Q: What does HISS+SOC give for In3BN2P2 (space group P-4m2)?
A: The average volume per atom is 16 Å³/atom.